First-principles data

## orthorhombic TmPdAs (space group Pnma)
r²SCAN results
remark: 4f moments left out
net magnetic moment: 0.00 μB/atom

## monoclinic Mg5Tc2N8 (space group Pc)
r²SCAN results
net magnetic moment: 0.00 μB/atom

## orthorhombic SnO (space group Pca2_1)
r²SCAN results
net magnetic moment: 0.00 μB/atom

## orthorhombic Bi5O7I
r²SCAN+rVV10 results
net magnetic moment: 0.00 μB/atom

## orthorhombic Rb2PtTe2 (space group Immm)
r²SCAN+rVV10 results
net magnetic moment: 0.00 μB/atom

## triclinic Mg7MnScGa8Al7O32 (space group P1)
r²SCAN results
remark: the magnetic order is undecided
net magnetic moment: 0.09 μB/atom

## hexagonal HfTa2V2C4As (space group P6_3/mmc)
r²SCAN results
net magnetic moment: 0.00 μB/atom

## monoclinic AgAuInGaO4 (space group P2/m)
HSE results
net magnetic moment: 0.00 μB/atom

## orthorhombic NiV2O4 (space group Imma)
r²SCAN results
net magnetic moment: 0.29 μB/atom

## Mo2FeB2 (space group P4/mbm)
DFT-LDA results
net magnetic moment: 0.32 μB/atom

## La2RuSn (space group Pnma)
r²SCAN results
net magnetic moment: 0.00 μB/atom

## trigonal Zr2Tl2N (space group P-3m1)
r²SCAN results
net magnetic moment: 0.00 μB/atom